Calculated properties

Crystal, Space group, System, Theory, Result
β-SiC, -, strontium at the carbon position, HSE06 hybrid DFT, "r_min(Sr–Si), charge state q = +1 2.50 Å; magnitude of the Sr displacement from its lattice site for defect charge +1 0.86 Å"
ordered Ge0.25Si0.75, P-4m2, "strontium at the germanium position, ordered alloy", HSE06 hybrid DFT, "r_min(Sr–Si), charge state q = +1 2.93 Å; magnitude of the Sr displacement from its lattice site for defect charge +1 1.11 Å; r_min(Sr–Si), charge state q = 0 2.96 Å; magnitude of the Sr displacement from its lattice site for defect charge 0 1.09 Å; r_min(Sr–Si), charge state q = -1 2.99 Å; magnitude of the Sr displacement from its lattice site for defect charge -1 1.07 Å"